First-principles data

Zr$_3$GeC (010) surface in Cmcm, No. 63; DFT-r2SCAN; WF: 4.53 eV
Hf2Co21B6 in Fm-3m; DFT-r2SCAN; formation energy per atom: -0.22 eV/atom
ZrV$_2$N (001) surface in P4/nmm, No. 129; DFT-r2SCAN (remark: on (001), N next to Zr, H to N and Zr); E$_a$(NH$_3$(g) dissociative adsorption, r2SCAN): 0.20 eV; r2SCAN NH$_3$* dissociation barrier: 0.89 eV; r2SCAN transition-state energy for NH$_3$ dissociation: 0.205 eV
Ag$_{16}$InAl$_{15}$Se$_8$S$_{24}$ in P1, No. 1; r2SCANh; atomic volume: 22.2 Å^3/atom
ordered Mg$_{0.5}$Cd$_{0.5}$O in R$\bar{3}$m, No. 166, point defect Li$_{i}$; DFT-r2SCAN (remark: may include the filling of a band); E$_{bind}$ (single Li interstitial): -1.22 eV; voltage on addition of one Li atom: -1.22 V
Mg$_3$Ir$_3$Si$_8$ in F$\bar{4}$3m, No. 216; DFT-r2SCAN; elongation of the Wulff shape: 1; flatness of the Wulff polyhedron: 1; mean specific surface energy of the Wulff polyhedron: 1.299 J/m2; E$_{form}$ (5 nm NP): -0.314 eV/atom; equilibrium morphology sphericity: 0.93
TiSn$_2$ in Fddd, No. 70; DFT-r2SCAN; formation energy per atom: -0.21 eV/atom
Tl2ThTe3 in P21/m; r2SCAN+rVV10; atomic volume: 37.3 Å^3/atom
CaF2-type cobalt disilicide; r2SCAN+rVV10; bulk elastic modulus: 201 GPa; vs expt.: CoSi2 (Fm-3m): bulk modulus 158 GPa (298 K, 660 Å film on Si(100), from fitted C11 and C12, Brillouin scattering)
Mg$_4$Ag$_5$In (110) surface in P4/mmm, No. 123; DFT-r2SCAN; surface formation energy: 0.83 J/m2
ordered Ge$_{0.5}$Si$_{0.5}$S$_2$ (100) surface in P2$_1$/c, No. 14, slab: large; the study of adsorption in HSE06+D4 (starting from r2SCAN+rVV10's structures); ΔE$_{ads}$(CO) at the HSE06-D4 level: -0.18 eV
LaS$_3$ in Cmcm, No. 63; r2SCAN+D4; atomic volume: 22.1 Å^3/atom
BaHgO$_2$ in R$\bar{3}$m, No. 166; DFT-HSE06; calculated bandgap energy: 3.98 eV
Lu$_4$AlN$_3$ in P6$_3$/mmc, No. 194; DFT-r2SCAN; magnetic moment: 0.00 μ_B/atom
Ca$_{35}$TaN$_{12}$Te$_{18}$ in P1, No. 1; r2SCAN+rVV10; formation energy per atom: -1.52 eV/atom
La$_2$HfN$_3$ in C2/c, No. 15; DFT-r2SCAN; maximum local magnetic moment: 0.06 Bohr magnetons; volume magnetization μ$_{0M}$: 0.00 T; magnitude of the spin polarization at the Fermi level: 0.00 %
InAsSe in C2/m, No. 12; optB86b-vdW; density: 5.70 g/cm^3; formation energy with respect to competing phases: 59 meV/atom; Fermi-level density of states: 0.08 per eV per atom
MnCu47Sn16 in Cm; DFT-r2SCAN; calculated bandgap energy: 0.00 eV
TaTe$_3$ in Cmcm, No. 63; r2SCAN+rVV10; formation energy E$_f$ of the most favorable swap defect between two different elements: 3.93 eV
Ti$_4$TaIr in C2/m, No. 12; DFT-r2SCAN; maximum local magnetic moment: 0.39 Bohr magnetons; volume magnetization μ$_{0M}$: 0.00 T; magnitude of the spin polarization at the Fermi level: 0.00 %; energy gain of the FM state over the most stable alternative spin configuration: -7 meV per magnetic atom
Cu4ScRh3(SO4)8 in C2/m; DFT-HSE06; calculated bandgap energy: 1.99 eV
MnFeB (101) surface in C2/m, No. 12; DFT-r2SCAN; WF: 3.95 eV
Ba$_3$SrSb$_2$O$_9$ (101) surface in P$\bar{1}$, No. 2; DFT-r2SCAN (remark: perhaps lowered by a distortion); surface formation energy: 1.03 J/m2
CaRh6As4 in P-6m2; DFT-r2SCAN; density: 9.31 g/cm^3; formation energy with respect to competing phases: 0 meV/atom; energy of cohesion: 4.91 eV/atom; Fermi-level density of states: 0.47 per eV per atom
Ca$_2$ScSbO$_6$ in P2$_1$/c, No. 14; G0W0@r2SCAN, before the exciton; calculated fundamental gap from G0W0 without electron–hole interaction: 6.68 eV
Al32Ge15CS16 in P-4; r2SCANh; formation energy per atom: -0.52 eV/atom
LaY7O12 in C2/c; DFT-HSE06; magnetic moment: 0.00 μ_B/atom
Ba$_2$InSe$_4$ in P2$_1$/c, No. 14; the study of doping limits (r2SCAN+rVV10, against HSE06's band edges); n-type doping limit below the CBM: 0.38 eV; p-type dopability limit above the valence band edge: 0.23 eV; higher of the two doping limits, each measured into the gap from its band edge: 0.38 eV
stannite CZTS, point defect Ni$_{i}$; the study of a defect (r2SCAN, against HSE06's band edges); defect formation energy at mid-gap under the most favorable growth conditions: 1.73 eV; ΔE$_f$ of the interstitial (E$_F$ at mid-gap, μ of the pure element): 1.45 eV
Ba$_2$Sn$_3$O$_8$ in C2/m, No. 12; DFT-r2SCAN; hydrogenic donor ionization energy E$_D$: 72.2 meV; effective Bohr radius of a hydrogenic donor: 10.2 angstrom; static relative permittivity ε$_r$ screening a point charge: 9.9
Ag2GeO3 in P212121, Ag vacancy; the study of a defect (r2SCAN, against HSE06's band edges); defect formation energy at mid-gap under the most favorable growth conditions: 1.06 eV
zirconium monoarsenide in Fm$\bar{3}$m, No. 225, spin polarisation off; DFT-r2SCAN; formation energy per atom: -1.27 eV/atom